Simulation summary

[r²SCAN] InGaZnO₄ (amorphous, quench rate = 3 K/ps), Ga atom (bonded to 4 O; 3.58 Å from the defect) at an O vacancy (charge +2; the missing O was bonded to 3 In; nearest metals In at 2.3 Å, In at 2.6 Å, In at 2.7 Å, Ga at 2.8 Å and Ga at 3.1 Å) (remark: such values missed their lab check; a learned potential made the glass): quadrupole coupling C_Q of ⁷¹Ga = -13.8 MHz, field-gradient asymmetry η = 0.54